Simulation summary

Formula & Space group & System & Method & Relative volume variation [%] \\
\hline
VRh8 & I4/mmm & at 3 GPa & r2SCAN & -1.053 \\